At the r²SCAN+rVV10 level, CuKCs4Sb2 (R-3m, No. 166) shows an electron density of states mass of 0.24 m_e, an effective density of conduction states at 300 K of 3e+18 per cm³, a distance to the next conduction band of 0.59 eV, a hole mass of 1.3 m_e, a hole density of states mass of 2.5 m_e and an effective density of valence states at 300 K of 1e+20 per cm³.
According to r2SCAN, TlVO9S2 (P2_12_12_1, No. 19) has an electron density of states mass of 7.1 m_e, an effective density of conduction states at 300 K of 4.7e+20 per cm³, a distance to the next conduction band of 0.00 eV, a hole mass of 4.3 m_e, a hole density of states mass of 8.3 m_e and an effective density of valence states at 300 K of 6e+20 per cm³.
According to r2SCAN, Cs3PmV2O8 (P-3m1) has an electron density of states mass of 2.1 m_e, an effective density of conduction states at 300 K of 7.6e+19 per cm³, a distance to the next conduction band of 0.00 eV, a hole mass of 5.8 m_e, a hole density of states mass of 17 m_e and an effective density of valence states at 300 K of 1.7e+21 per cm³.
At the r2SCAN level, EuNaPS4 (P2_1/m, No. 11) shows an electron density of states mass of 1.3 m_e, an effective density of conduction states at 300 K of 3.5e+19 per cm³, a distance to the next conduction band of its spin of 0.40 eV, a distance to the conduction bottom of the other spin of 0.00 eV, a hole density of states mass of 20 m_e and an effective density of valence states at 300 K of 2.2e+21 per cm³.
According to r2SCAN, CoV2Se4 (C2/m) has an electron density of states mass of 1.5 m_e, an effective density of conduction states at 300 K of 4.8e+19 per cm³, a distance to the next conduction band of its spin of 0.00 eV, a hole mass of 0.71 m_e, a hole density of states mass of 0.79 m_e and an effective density of valence states at 300 K of 1.8e+19 per cm³.
According to r2SCAN, orthorhombic MgGeN2 (Pna21) has an electron density of states mass of 0.26 m_e, an effective density of conduction states at 300 K of 3.4e+18 per cm³, a distance to the next conduction band of 2.28 eV, a hole mass of 1.1 m_e, a hole density of states mass of 1.6 m_e and an effective density of valence states at 300 K of 5.3e+19 per cm³.
At the r²SCAN+rVV10 level, URb2O2I4 (C2/m, No. 12) shows an electron density of states mass of 34 m_e, an effective density of conduction states at 300 K of 5e+21 per cm³, a distance to the next conduction band of 0.02 eV, a hole mass of 1.3 m_e, a hole density of states mass of 2.6 m_e and an effective density of valence states at 300 K of 1e+20 per cm³.
At the r²SCAN+rVV10 level, C4H6ClN3O4 (P2_1/c, No. 14) shows an electron density of states mass of 6.5 m_e, an effective density of conduction states at 300 K of 4.1e+20 per cm³, a distance to the next conduction band of 0.00 eV, a hole mass of 7.5 m_e, a hole density of states mass of 8.8 m_e and an effective density of valence states at 300 K of 6.5e+20 per cm³.
According to r2SCAN, TcNa5O4F2 (Amm2, No. 38) has an electron density of states mass of 4.9 m_e, an effective density of conduction states at 300 K of 2.7e+20 per cm³, a distance to the next conduction band of its spin of 0.02 eV, a hole mass of 12 m_e, a hole density of states mass of 13 m_e and an effective density of valence states at 300 K of 1.1e+21 per cm³.
According to r2SCAN, TaNd3O7 (Cmcm, No. 63) has an electron density of states mass of 5.3 m_e, an effective density of conduction states at 300 K of 3e+20 per cm³, a distance to the next conduction band of 0.02 eV, a hole mass of 1.9 m_e, a hole density of states mass of 2.4 m_e and an effective density of valence states at 300 K of 9.5e+19 per cm³.
At the r²SCAN+rVV10 level, Zn2BiRbBr8 (R-3, No. 148) shows an electron density of states mass of 1.3 m_e, an effective density of conduction states at 300 K of 3.6e+19 per cm³, a distance to the next conduction band of 0.24 eV, a hole mass of 5.1 m_e, a hole density of states mass of 8.3 m_e and an effective density of valence states at 300 K of 6e+20 per cm³.
According to r2SCAN, cubic tungsten trioxide has an electron density of states mass of 2.0 m_e, an effective density of conduction states at 300 K of 7e+19 per cm³, a distance to the next conduction band of 0.00 eV, a hole mass of 1.9 m_e, a hole density of states mass of 10 m_e and an effective density of valence states at 300 K of 8.3e+20 per cm³.
According to r2SCAN, CdNaKO2 (C2/c, No. 15) has an electron density of states mass of 0.37 m_e, an effective density of conduction states at 300 K of 5.6e+18 per cm³, a distance to the next conduction band of 3.36 eV, a hole mass of 2.3 m_e, a hole density of states mass of 2.3 m_e and an effective density of valence states at 300 K of 8.6e+19 per cm³.
According to r2SCAN, TmCuS2 (Pnma) has an electron density of states mass of 1.8 m_e, an effective density of conduction states at 300 K of 6.2e+19 per cm³, a distance to the next conduction band of 0.00 eV, a hole mass of 1.2 m_e, a hole density of states mass of 1.1 m_e and an effective density of valence states at 300 K of 3e+19 per cm³.
According to r2SCAN, NiSi64 (P-43m, No. 215) has an electron density of states mass of 0.34 m_e, an effective density of conduction states at 300 K of 4.9e+18 per cm³, a distance to the next conduction band of 0.24 eV, a hole mass of 0.43 m_e, a hole density of states mass of 2.0 m_e and an effective density of valence states at 300 K of 7.3e+19 per cm³.
According to r2SCAN, RuBiSe (P2_1/c, No. 14) has an electron density of states mass of 1.9 m_e, an effective density of conduction states at 300 K of 6.5e+19 per cm³, a distance to the next conduction band of 0.00 eV, a hole mass of 0.69 m_e, a hole density of states mass of 1.3 m_e and an effective density of valence states at 300 K of 3.5e+19 per cm³.